the aqueous cleavage of the In-N bond of In(OH)2(H2O)-NHIn(OH)2(H2O) (a cluster model of InN) by OH⁻ (3 further explicit waters, etchant at 1 mol/L, hydrolysis) was studied in ωB97M-V/SMD//B3LYP-D4 (remark: this method missed its lab check; includes the metal's uptake of water; the metal may hold too few waters; forms with a further bridge, which can be much lower, were left out), where its ΔG(separated reactants → reactant complex) at 25 °C equals -47.9 kJ/mol, its Gibbs energy of activation Δ‡G from separated reactants (indium–nitrogen bond cleavage, T = 25 °C) equals 8.7 kJ/mol and its G_rel of the product complex (25 °C, reference: infinitely separated reactants) equals -51.5 kJ/mol.
Within ωB97M-V/SMD//B3LYP-D4, aqueous-phase Si–O hydrolysis of the borosilicate glass model SiF3–OB(OH)2 with H3O⁺ as the acid (3 further explicit waters, etchant at 1 mol/L, associative path) (remark: this method missed its lab check; probably too high, as the hydronium must stay beside the bond) is found to have a ΔG(separated reactants → reactant complex) at 25 °C of 35.6 kJ/mol, a Gibbs free energy at 25 °C of adduct intermediate Int1 referenced to the infinitely separated reactants of 39.1 kJ/mol, a ΔG(separated reactants → transition state 2) for forming the Si–O bond at 25 °C of 65.4 kJ/mol, a ΔG of the second intermediate vs. separated reactants (adduct, 25 °C) of 49.0 kJ/mol, a G(INT3, adduct) − G(separated reactants) at 25 °C of 49.4 kJ/mol and a Gibbs free energy of TS4 (Si–O cleavage and H transfer) relative to the separated reactants at 25 °C of 61.1 kJ/mol.
Within r2SCAN-D4/SMD//B3LYP-D4, the wet-etch step in which aqueous OH⁻ breaks the Si-H bond of SiGeSn (modeled as the cluster Si(SiH3)(SnH3)(OH)-H) (3 further explicit waters, etchant at 1 mol/L, associative path) (remark: this method missed its lab check) is found to have a ΔG(separated reactants → reactant complex) at 25 °C of -22.0 kJ/mol, a Gibbs energy of activation Δ‡G for TS1 measured from the isolated reactants (formation of the Si-O bond, 25 °C) of 31.1 kJ/mol, a Gibbs free energy at 25 °C of adduct intermediate Int1 referenced to the infinitely separated reactants of 7.7 kJ/mol, a ΔG of TS2 vs. separated reactants (Si–H cleavage, 25 °C) of 33.4 kJ/mol, a second-intermediate free energy referenced to the free reactants (bond broken, entering group bonded to the centre, 25 °C) of 9.6 kJ/mol and a G_rel of the product complex (25 °C, reference: infinitely separated reactants) of -89.1 kJ/mol.
Within LC-ωPBE-D3(BJ)/SMD//B3LYP-D4, the aqueous cleavage of the Al-O bond of Al(OH)2(H2O)-OSi(OH)3 (a cluster model of a silicate of Al) by acid hydrolysis with H3O⁺ (3 further explicit waters, etchant at 1 mol/L, hydrolysis) (remark: this method missed its lab check; includes the metal's uptake of water; the metal may hold too few waters; forms with a further bridge, which can be much lower, were left out) is found to have a ΔG(separated reactants → reactant complex) at 25 °C of -12.4 kJ/mol, a Gibbs energy of activation Δ‡G from separated reactants (aluminum–oxygen bond cleavage, T = 25 °C) of 25.3 kJ/mol and a G_rel of the product complex (25 °C, reference: infinitely separated reactants) of 8.5 kJ/mol.
Within LC-ωPBE-D3(BJ)/SMD//B3LYP-D4, the aqueous cleavage of the Si-O bond of SiF3-OSi(OH)2F (a cluster model of SiO2) by water (3 further explicit waters, in pure water, associative path) (remark: this method missed its lab check) is found to have a ΔG(separated reactants → reactant complex) at 25 °C of 12.0 kJ/mol, a Gibbs energy of activation Δ‡G for TS1 measured from the isolated reactants (formation of the Si-O bond, 25 °C) of 18.9 kJ/mol, a Gibbs free energy at 25 °C of adduct intermediate Int1 referenced to the infinitely separated reactants of -4.7 kJ/mol, a TS2 free energy referenced to the free reactants (H-transfer step, T = 25 °C) of -0.8 kJ/mol, a ΔG of the second intermediate vs. separated reactants (adduct, 25 °C) of -1.0 kJ/mol and a G(INT3, adduct) − G(separated reactants) at 25 °C of 19.9 kJ/mol.
Within r2SCAN-D4/SMD//B3LYP-D4, H3O⁺-assisted hydrolysis of Si(NH2)3–CH2SiH3 (a cluster mimicking SiCN) at the Si–C bond in water (3 further explicit waters, etchant at 1 mol/L, associative path) (remark: this method missed its lab check) is found to have a ΔG(separated reactants → reactant complex) at 25 °C of -30.7 kJ/mol, a relative Gibbs free energy of TS1 (Si-O bond forming and 2 H transfers, 25 °C, separated reactants set to zero) of 14.9 kJ/mol, a Gibbs free energy at 25 °C of adduct intermediate Int1 referenced to the infinitely separated reactants of -89.9 kJ/mol, a ΔG(TS2) vs. separated reactants (Si–O formation, 2 H transfers, 25 °C) of -19.2 kJ/mol, a ΔG of the second intermediate vs. separated reactants (adduct, 25 °C) of -92.4 kJ/mol and a Gibbs energy of the third transition state relative to the separated reactants (Si-C breaks and H transfer, 25 °C) of 34.4 kJ/mol.
the aqueous cleavage of the Ge-O bond of Ge(OH)F2-OGe(OH)3 (a cluster model of GeO2) by HCl (3 further explicit waters, etchant at 1 mol/L, its parts already together, associative path) was studied in PBE0-D3(BJ)/SMD//B3LYP-D4 (remark: this method missed its lab check), where its ΔG(separated reactants → reactant complex) at 25 °C equals 1.5 kJ/mol, its Gibbs energy of activation Δ‡G for TS1 measured from the isolated reactants (formation of the Ge-Cl bond, 25 °C) equals 14.1 kJ/mol, its Gibbs free energy at 25 °C of adduct intermediate Int1 referenced to the infinitely separated reactants equals -12.3 kJ/mol, its ΔG(separated reactants → TS2) for Ge–O bond formation with transfer of H at 25 °C equals 19.2 kJ/mol, its ΔG of the second intermediate vs. separated reactants (adduct, 25 °C) equals -0.9 kJ/mol and its free energy of the third transition state (2 hydrogen transfers) relative to the isolated reactants at 25 °C equals 13.2 kJ/mol.
the aqueous cleavage of the Si-Si bond of Si(OH)-Si under the dimer of a nine-atom cage cut from Si(100) and capped with H (a cluster model of silicon) by HF (3 further explicit waters, etchant at 1 mol/L, associative path) was studied in r2SCAN-D4/SMD//B3LYP-D4 (remark: this method missed its lab check), where its ΔG(separated reactants → reactant complex) at 25 °C equals 14.5 kJ/mol, its Gibbs free energy at 25 °C of adduct intermediate Int1 referenced to the infinitely separated reactants equals 49.0 kJ/mol, its Gibbs free energy of TS2 (Si–Si bond cleavage) relative to the separated reactants at 25 °C equals 74.2 kJ/mol, its second-intermediate free energy referenced to the free reactants (bond broken, entering group bonded to the centre, 25 °C) equals 62.7 kJ/mol, its free energy of the third transition state (2 hydrogen transfers) relative to the isolated reactants at 25 °C equals 55.2 kJ/mol and its G_rel of the product complex (25 °C, reference: infinitely separated reactants) equals -74.6 kJ/mol.